Calculations on InMe3 adsorbed on Si(111), with one Cl on each top Si atom (coverage 0.87 per nm², reacted: split into InC2H6Cl (with Cl from the surface, unbound) and CH3 (on Si), 1 In-C bond opened) with HSE06-D3//r2SCAN+rVV10 (remark: not checked against measurements; other products may be lower) yield an energy change on reactive adsorption of the gas-phase molecule (negative if exothermic) of -1.55 eV.
Calculations on SiCl₄ on the SrO-terminated, hydroxylated tetragonal SrTiO₃(001) surface (3.3 nm⁻² OH bridging two Sr atoms, 3.3 nm⁻² lattice OH) (coverage 0.83 per nm², reacted: split into SiCl3 (on O and Sr) and Cl (on Sr), 1 Si-Cl bond opened) with HSE06-D3//r2SCAN+rVV10 (remark: not checked against measurements; the real surface's reconstruction is left out; the surface is metastable, as it has a lower form; other products may be lower) yield an energy change on reactive adsorption of the gas-phase molecule (negative if exothermic) of -3.44 eV.
With RPBE-D3//r2SCAN+rVV10, we obtain for HBr on a-HfO₂ with 6.7 F per nm² (coverage 0.84 per nm², reacted: split into Br (on Hf) and H (on O), 1 Br-H bond opened) (remark: not checked against measurements; one small patch, and a learned potential made the glass; the surface is metastable, as it has a lower form; other products may be lower) an energy change on reactive adsorption of the gas-phase molecule (negative if exothermic) of -1.23 eV.
With ωB97M-V//r2SCAN+rVV10, we obtain for SiF₂ on α-cristobalite SiO₂(101) with 2.4 trimethylsiloxy and 2.4 OH groups per nm² (coverage 0.61 per nm², reacted: SiCH3F2 (with CH3 from the surface, on Si)) (remark: not checked against measurements; one of several forms of this termination; other products may be lower) an energy change on reactive adsorption of the gas-phase molecule (negative if exothermic) of -1.48 eV.
Calculations on SiBr₄ adsorbate on the clean (0001) surface of ruthenium (coverage 0.99 per nm², reacted: split into SiBr (on Ru) and 3 × Br (on Ru), 3 Br-Si bonds opened) with r2SCAN+rVV10 (remark: this method missed its lab check; other products may be lower) yield an energy change on reactive adsorption of the gas-phase molecule (negative if exothermic) of -6.37 eV.
Calculations on Hf(MeCp)2Me(OMe) adsorbed on bare α-MoO3(010) (coverage 0.77 per nm², reacted: split into HfC13H17O (on O) and CH3 (on O), 1 Hf-C bond opened) with HSE06-D3//r2SCAN+rVV10 (remark: not checked against measurements; electrons probably enter the slab's conduction band, so it's sensitive to the cell and method; other products may be lower) yield an energy change on reactive adsorption of the gas-phase molecule (negative if exothermic) of -1.81 eV.
With ωB97M-V//r2SCAN+rVV10, we obtain for atomic O adsorbed on GaN(10-10), with one NH2 on each top Ga and one H on each top N (coverage 1.01 per nm², reacted: NOH2 (with NH2 from the surface, on Ga)) (remark: not checked against measurements; other products may be lower) an energy change on reactive adsorption of the gas-phase molecule (negative if exothermic) of -3.21 eV.
Calculations on B₂H₆ adsorbed on Mo(110)-(2×1)-O with 0.5 ML O in threefold hollows (coverage 0.89 per nm², reacted: split into B2H5 (on Mo and O) and H (on Mo), 2 B-H bonds opened) with RPBE (remark: not checked against measurements; other products may be lower) yield an energy change on reactive adsorption of the gas-phase molecule (negative if exothermic) of -0.13 eV.
With ωB97M-V//r2SCAN+rVV10, we obtain for HBr on chlorinated rutile TiO₂(110) (2.6 terminal Cl and 2.6 bridging Cl per nm²) (coverage 0.87 per nm², reacted: split into Br (on Ti) and H (on O), 1 Br-H bond opened) (remark: not checked against measurements; depends on the slab's thickness; other products may be lower) an energy change on reactive adsorption of the gas-phase molecule (negative if exothermic) of -1.10 eV.
Calculations on SiH₃Cl/NiAl(110), clean surface (coverage 1.08 per nm², reacted: split into SiH3 (on Ni) and Cl (on Al and Ni), 1 Si-Cl bond opened) with rev-vdW-DF2 (remark: the same calculation in r2SCAN+rVV10 missed its lab check; other products may be lower) yield an energy change on reactive adsorption of the gas-phase molecule (negative if exothermic) of -1.19 eV.
Calculations on acetic acid adsorbed on bare hexagonal La2O3(0001) (coverage 0.83 per nm², reacted: split into C2H3O2 (on La) and H (on O), 1 O-H bond opened) with HSE06-D3//r2SCAN+rVV10 (remark: other products may be lower) yield an energy change on reactive adsorption of the gas-phase molecule (negative if exothermic) of -1.93 eV.
With HSE06-D3//r2SCAN+rVV10, we obtain for HCl adsorbed on fluorinated bixbyite In2O3(111), with 3.4 bridging F per nm² (coverage 0.56 per nm², reacted: split into Cl (on In) and H (on O), 1 Cl-H bond opened) (remark: not checked against measurements; other products may be lower) an energy change on reactive adsorption of the gas-phase molecule (negative if exothermic) of -1.76 eV.